Calculated properties

HfSiO4 in I41/amd, no. 141, silicon–silicon defect pair (Si_{Hf}–Si_{Hf}), charge +3, C1 symmetry, local vibrational mode: the 3rd highest of 4 found about its light atoms, in a phonon gap
functional: r²SCAN
remark: its lab check passed, but had no case like this; further local modes may be missing
Δω_harm (²⁸Si → ³⁰Si, both defect Si atoms): -5.2 1/cm

GeAsSe in Pnna, interstitial B
functional: r²SCAN+rVV10 with HSE06 band edges
remark: a lower state may be missing; the guest may have taken a host atom's site; a charge may not be stable
E_ZPL (hole capture, initial charge 0): 1.19 eV
relaxation energy E_rel (hole capture, initial charge 0): 0.75 eV

gaseous In(SH)3, name: tris(sulfanyl)indium
functional: binary-encounter-Bethe (BEB) theory on G0W0 levels//ωB97X-D3(BJ)
remark: this method missed its lab check
total electron-impact ionization cross section at the peak: 16.7 Å²

initially bare bixbyite In2O3(111), after adsorbing 6.8 HCl per nm², 1.78 nm² cell
functional: r²SCAN+rVV10
remark: a rebuilt layer, which a real surface needn't reach
dbb(O–In), mean over intact back bonds, before modification, surface O bonded to 1 added H: 2.148 angstrom
mean O–In back-bond length after modification, intact back bonds of surface O bonded to 1 added H: 2.216 angstrom

gaseous Cu(O2CH)2, name: bis(formato)copper
functional: CCSD(T)//ωB97X-D3(BJ)
remark: not checked against measurements
E(neutral) − E(anion) with both at the neutral equilibrium geometry: 1.68 eV
AEA (anion rearranges): 2.91 eV
vertical detachment energy of the rearranged anion: 4.49 eV

water-induced Si–Si bond scission in the SiF3-SiH2OH cluster model of silicon in aqueous solution, associative mechanism in pure water, 3 extra explicit H2O, alternative to the lowest-energy path found
functional: ωB97M-V/SMD//B3LYP-D4
remark: this method missed its lab check
Gibbs free energy barrier at 25 °C (largest rise from the reactants or any preceding minimum): 86.2 kJ mol⁻¹

fluorinated monoclinic-HfO2(001) slab with 7.6 bridging F atoms/nm², recoil ejection of HfF from the surface, E_kick = 14.26 eV away from the surface along its normal, on HfF as a whole incl. bridging ligands, single run, 4 Hf-O, 1 Hf-F and 1 F-Hf anchoring bonds, Hf 1.13 Å below the topmost atom, 1.06 nm² cell, 0 K, fragment tracked as kicked atoms with attached ligands, dissociated ones removed
functional: r²SCAN molecular dynamics
remark: may be off, as the trajectory didn't conserve energy well
E⊥ of the departing fragment at 184.87 fs: 1.05 eV
E⊥ of the departing fragment at 247.78 fs: 0.56 eV

reaction CH3CH2I* → CH3CHI* + H* on Ru(0001) precovered with 2.9 TMM per nm², 1.02 nm² cell, tmm: trimethylenemethane
functional: RPBE//rev-vdW-DF2
remark: further bonds break past the saddle; the reactant is unbound in this method, so this means little
reaction barrier measured from the adsorbed reactant: 2.99 eV

a-GaZnO (Ga:Zn = 2:1), Ga atom (bonded to 4 O; 2.49 Å from the defect) at interstitial H (charge +1; as a hydroxyl; nearest metals Ga at 2.3 Å, Ga at 2.5 Å, Ga at 2.5 Å, Ga at 2.7 Å and Zn at 2.8 Å)
functional: LAK on r²SCAN geometries
remark: such values missed their lab check; a learned potential made the glass; includes a lasting rearrangement of the glass
⁷¹Ga NMR quadrupolar coupling parameter C_Q: 6.6 MHz

a-GaZnO (Ga:Zn = 1:5), O atom (bonded to 1 Ga and 2 Zn; 2.78 Å from the defect) at interstitial H (charge -1; as H on metal; nearest metals Zn at 1.7 Å, Zn at 1.7 Å, Ga at 2.9 Å, Zn at 3.2 Å and Zn at 3.2 Å)
functional: HSE06 on r²SCAN geometries
remark: such values missed their lab check; a learned potential made the glass; usually not the lowest form at this charge
¹⁷O QCC (C_Q): 3.71 MHz

α-cristobalite SiO2(101) with 4.9 single silanols per nm², band of the antisymmetric deformation of CH3 bonded to Al (8 modes per cell) at the reacting site after the step O-SiMe3* + Al2Me6 → O-Al2Me5* + SiMe4 (earlier: SiMe3(NMe2) binds at O-H and loses NMe2 as HNMe2), 1.6 nm² cell
functional: r²SCAN+rVV10
remark: such values missed their lab check in r2SCAN+rVV10; the product may have lower forms
intensity-weighted ⟨ν̃_harm⟩: 1455 1/cm
harmonic frequency of the deuterated isotopologue (D replacing H): 1052 1/cm

α-Al2O3, carbon–fluorine defect pair (C_{O}–F_{O}), charge 0, spin 1/2, about C1 symmetry, nucleus: O with 4 Al at 1.84 to 1.97 Å, 2.86 Å from the atom with the most spin
functional: r²SCAN on HSE06 geometries
e²qQ/h for ¹⁷O: 2.30 MHz
Voronoi spin population of the atom: 0.021 electrons

Ni(111) (clean surface), C atom (in C2H6N; bonded to 3 H and N; one of 2 alike) of the adsorbed product of the step Ti(NMe2)4 → Ti(NMe2)3* + NMe2*, coverage = 1.20/nm2
functional: r²SCAN ΔSCF on r²SCAN+rVV10 geometries
remark: not checked against measurements; the product may have lower forms
core-level C 1s binding-energy shift (relative to C bonded to 3 H and N in gaseous Ti(NMe2)4, a mean over 8 such atoms, after adding the adsorbate-free surface's work function): -0.83 eV
initial-state part of the C 1s shift (relative to C bonded to 3 H and N in gaseous Ti(NMe2)4, a mean over 8 such atoms, after adding the adsorbate-free surface's work function): 1.47 eV
final-state (screening) part of the C 1s shift (relative to C bonded to 3 H and N in gaseous Ti(NMe2)4, a mean over 8 such atoms, after adding the adsorbate-free surface's work function): -2.30 eV

Al3Ni2 in P-3m1, no. 164, vacancy-assisted silver migration, Ni-substitutional, in a pair with V_Ni, rich limits at Δμi = 0 or zero vacancy formation energy, whichever is reached first, without other compounds
functional: RPBE on r²SCAN geometries
remark: the same calculation in r2SCAN missed its lab check; the whole cell distorts, so it may depend on the cell's size; an upper bound; diffusion in real samples may be far faster
Ni-rich activation energy for diffusion via equilibrium vacancies: 4.33 eV
Al-rich activation energy for diffusion via equilibrium vacancies: 2.84 eV

free-standing fluorite (Fm-3m) CeO2(100) slab with 6 cation layers, both in-plane lattice parameters strained by +2%, bare faces
functional: HSE06 on r²SCAN+rVV10 geometries
remark: this method missed its lab check; the k-mesh can miss a band edge
average bulk-referenced IP of the two surfaces: 8.12 eV

a-InZnO (In:Zn = 5:1), O atom (bonded to 3 In; 3.75 Å from the defect) at an O vacancy (charge 0; the missing O was bonded to 2 In and 2 Zn; nearest metals In at 1.6 Å, Zn at 1.9 Å, In at 2.2 Å, Zn at 2.7 Å and In at 3.8 Å)
functional: r²SCAN
remark: such values missed their lab check; a learned potential made the glass; it may ionize in a larger cell
¹⁷O QCC (C_Q): 3.00 MHz
asymmetry ηQ of the quadrupole coupling tensor: 0.78

gas-phase oxidative addition of CH4 to Ir(CH2CHCH2)(CO)2 to form IrH(CH2CHCH2)(CH3)(CO)2
functional: ωB97X-D3(BJ)
ΔS‡(298 K, 1 bar) relative to separated reactants on the singlet surface: -139.4 J/(mol K)
ZPE correction to the singlet barrier height measured from the isolated reactants: -1.1 kJ mol⁻¹

BP in F-43m, no. 216, (111) cleavage, cleavage between adjacent B and P planes spaced 1.96 Å apart
functional: PBEsol on rescaled r²SCAN geometries
remark: not checked against measurements
maximum traction under rigid separation (estimated at the r2SCAN peak-traction opening): 39.5 GPa

AlMo3 in Pm-3n, no. 223, niobium on the aluminum site (Nb_{Al})
functional: PBEsol on r²SCAN geometries
remark: not checked against measurements
heat of solution of niobium (references: bulk Nb and bulk Al): 1.67 eV

amorphous Ga2O3, Ga atom (with a share of the trapped electrons; neighbours O at 1.83, 1.92 and 1.96 Å; nearest metal Ga at 2.51 Å; 1.61 Å from the defect) at an O vacancy (charge 0; the missing O was bonded to 3 Ga; nearest metals Ga at 1.6 Å, Ga at 1.6 Å, Ga at 2.7 Å, Ga at 3.1 Å and Ga at 3.6 Å)
functional: r²SCAN ΔSCF
remark: not checked against measurements; a learned potential made the glass
Ga 2p core-level binding energy shift relative to the Ga average in the defect-free film: -0.86 eV

amorphous InGaZnO_x (In/Ga/Zn molar ratio 1/2/1), Ga atom (with a share of the trapped electrons; neighbours O at 1.93, 1.94, 1.97 and 2.06 Å; nearest metal In at 2.72 Å; 1.79 Å from the defect) at an O vacancy with one H 3.3 Å away (charge -1; as H on metal; the missing O was bonded to 2 Ga and 1 Zn; the metals nearest to the vacant site are In at 1.5 Å, Ga at 1.8 Å, Zn at 2.1 Å, In at 3.2 Å and Ga at 3.3 Å)
functional: r²SCAN
remark: not checked against measurements; a learned potential made the glass; metals trap two of the electrons, and in HSE06 such forms are almost never as stable as charge +1; without the cell's charged background, about 0.2 eV higher per unit of positive charge; with the core hole its sign may differ
ΔEB(Ga 1s, initial state) with respect to the pristine-film Ga average: -0.04 eV
initial-state Ga 1s core-level binding energy shift relative to the same atom in the defect-free structure: 0.11 eV

elementary step Ti(CH3)Cl3* → TiCl3* + CH3* on the Si-terminated C54-TiSi2(111) slab bearing 8.8 additional Si adatoms per nm², simulation cell of 1.36 nm² in the surface plane
functional: optB88-vdW//rev-vdW-DF2
remark: the same calculation in rev-vdW-DF2 missed its lab check on clean surfaces' barriers
reaction barrier measured from the adsorbed reactant: 0.27 eV
transition-state energy referenced to the vapour-phase reactant: -0.34 eV
change in transition-state energy from the clean surface, with both energies relative to the gas: 0.60 eV

amorphous InGaZnO_x (In/Ga/Zn molar ratio 1/3/2), nearest metal to an H on metal at an O vacancy holding one H (charge +1)
functional: LAK ΔSCF on r²SCAN geometries
remark: not checked against measurements; a learned potential made the glass; without the cell's charged background, about 0.2 eV higher per unit of positive charge; some sites include a lasting rearrangement of the glass
mean Ga 2p core-level binding-energy shift over 18 Ga sites (relative to the Ga mean in the defect-free film): 0.34 eV
minimum Ga 2p core-level shift (CLS) across 18 Ga sites, referenced to the mean Ga binding energy in the defect-free film: -0.04 eV
Ga 2p core-level shift (CLS) from the mean Ga 2p BE of the defect-free film, maximum across the 18 sites that are Ga: 0.80 eV
site-averaged gallium 2p core-electron binding energy shift (ΔCEBE) for the 14 sites bonded to 3 oxygen and 1 hydrogen atoms, relative to the gallium mean in the defect-free film: 0.34 eV

wurtzite AlN in P63mc, Sc on Al's site next to interstitial H, net spin 0 μB at charge +1 and 1 μB at charge 0, in a metastable form at charge +1
functional: r²SCAN
remark: one charge is never the lowest (negative U); the carrier moves to other atoms on the way, and a lower barrier may exist; one vibration describes it poorly; such barriers missed their lab check, and real ones can be far lower
Eb,n (classical, CC diagram, q = +1 before capture): 0.06 eV

aqueous species Sn(C2H7O7P2)(H2O)4⁺, roughly square pyramidal, singlet, ligand bound by 1 phosphoryl O, protonated at alcohol O and phosphoryl O ×3; ligand, in any protonation state: 1-hydroxyethane-1,1-diphosphonate
functional: B3LYP-D4/C-PCM with no outer waters
O–H distance for the bond involving the most positive hydrogen atom: 0.974 angstrom
ZPE: 566.4 kJ mol⁻¹
CN_Sn: 5

a-In-Ga-O (In:Ga = 2:1) containing an H_i defect, structure 4, 180 atoms per cell
functional: HSE06 + transition-state theory with r²SCAN prefactors
remark: a learned potential made the glass; the activation energy is too high, to judge by measurements
common logarithm of the defect's diffusion coefficient in cm² s⁻¹, charge state +1, 100 °C: -17.3
common logarithm of the defect's diffusion coefficient in cm² s⁻¹, charge state +1, 200 °C: -14.2
common logarithm of the defect's diffusion coefficient in cm² s⁻¹, charge state +1, 300 °C: -12.1

gas-phase protolysis Pt(CH3)2CpCl + HCl → Pt(CH3)CpCl2 + CH4
functional: CCSD(T)//ωB97X-D3(BJ)
remark: the same calculation in ωB97M-V missed its lab check on transition metals' reaction enthalpies
298 K reaction enthalpy: -41.5 kJ mol⁻¹

diamond (Fd-3m) with Al on 0.781% of the C sites (1.4×10²¹ cm⁻³), periodic array of neutral dopants, at the undoped r2SCAN lattice, no spin-orbit coupling
functional: TASK on r²SCAN geometries
remark: not checked against measurements; its carriers are neither clearly free nor bound; the valence band edge is ill-defined
calculated mean energy of the majority-spin in-gap impurity band above the valence band maximum: 0.16 eV
calculated E_min − E_VBM for the majority-spin impurity band in the gap: 0.00 eV
calculated highest energy of the dopant-induced gap band in the majority spin channel with respect to the VBM: 0.41 eV
occupancy of the majority-spin in-gap impurity band: 72 %
weight of the majority-spin in-gap impurity states on the Al site: 10 %
weight on the first coordination shell of Al of the majority-spin impurity band (IB) within the bandgap: 27 %

tetragonal TiSrO3 in I4/mcm, no. 140, iridium on the titanium site (Ir_{Ti}), charge +2, spin 3/2, about C1 symmetry, nucleus: O with 1 Ir at 1.92 Å, 1 Ti at 2.06 Å and 2 Sr at 2.69 to 2.72 Å, 1.92 Å from the atom with the most spin
functional: DD-PBE0 on HSE06 geometries
remark: some of the distortion may be the host's own
¹⁷O A_iso: -3.23 MHz
anisotropic part b of the ¹⁷O hyperfine interaction (A∥ = a_iso + 2b): 5.11 MHz
e²qQ/h for ¹⁷O: -5.15 MHz
Voronoi spin population of the atom: 0.184 electrons

an extra H atom in amorphous Ti47N33O20, in one cell, at the most stable site, with nearby atoms Ti 2.00, Ti 2.00, Ti 2.02, Ti 2.40 Å away
functional: r²SCAN
remark: a learned potential made the glass
Bader charge QB of hydrogen: -0.69 e
approximate partial molar volume of hydrogen (per atom): 0.6 Å3
greatest distance moved by a host atom (one of the titanium atoms): 0.12 angstrom

reaction Mo(PhEt)2* → Mo(PhEt)* + PhEt* on Mo(110) precovered with 0.6 PhEt per nm², 1.75 nm² cell, PhEt: ethylbenzene
functional: harmonic transition-state theory on optB88-vdW//rev-vdW-DF2
remark: the same calculation in rev-vdW-DF2 missed its lab check on clean surfaces' barriers; the path may rise further; only an estimate, as no saddle converged; may be too fast, as any rise to the separated fragments isn't counted
200 °C forward rate constant, log10(k/s⁻¹): 2.6
300 °C forward rate constant, log10(k/s⁻¹): 4.4
400 °C forward rate constant, log10(k/s⁻¹): 5.6

layered hexagonal (held flat) Al0.67Sc0.33N with C on 2.08% of the anion sites and O on 2.08% of the anion sites, relaxed lattice parameters and positions (zero stress), one Al32Sc16CN46O SQS, no configurational averaging
functional: r²SCAN+rVV10
remark: not checked against measurements
energy above the wurtzite phase: 80.7 meV per formula unit